{"compound": "AuSb3Se3", "space_group": "P21/m", "method": "r2SCAN+D4", "mean density of states in a window of roughly ±0.4 eV centred on EF [states/eV per atom]": 0.324}
{"compound": "SmPtSn", "space_group": "P6̄2m", "method": "r2SCAN", "mean density of states in a window of roughly ±0.4 eV centred on EF [states/eV per atom]": 1.054, "DOS spin polarization near EF [%]": 63.03, "largest single-site spin moment (m_max) [Bohr magnetons]": 5.493}
{"compound": "Ta₂VSi₂", "space_group": "P4/mbm", "system": "Hf substitutional on vanadium, 1 in 6", "method": "LDA", "mean density of states in a window of roughly ±0.4 eV centred on EF [states/eV per atom]": 0.635}
{"compound": "Mg₁₅CdRh₈", "space_group": "Imm2", "method": "PBEsol", "mean density of states in a window of roughly ±0.4 eV centred on EF [states/eV per atom]": 0.450}
{"compound": "CaY₈", "space_group": "I4/mmm", "method": "WC", "mean density of states in a window of roughly ±0.4 eV centred on EF [states/eV per atom]": 1.683}
{"compound": "Hf₂TiNbSi₈", "space_group": "Pm", "system": "Ta substitutional on Hf (site 1 of 2), 1 in 4", "method": "HSEsol", "mean density of states in a window of roughly ±0.4 eV centred on EF [states/eV per atom]": 0.294}
{"compound": "Zr₃TiSeTe₇", "space_group": "P3m1", "system": "neutral Se-on-Te antisite (site 7 of 7), 36-atom cell", "method": "r2SCAN+D3(BJ)-ATM", "mean density of states in a window of roughly ±0.4 eV centred on EF [states/eV per atom]": 0.379}
{"compound": "Ge₂Si₅C", "space_group": "Amm2", "system": "N substitutional on C, 1 in 4", "method": "GFN1-xTB (tight binding)", "mean density of states in a window of roughly ±0.4 eV centred on EF [states/eV per atom]": 0.272}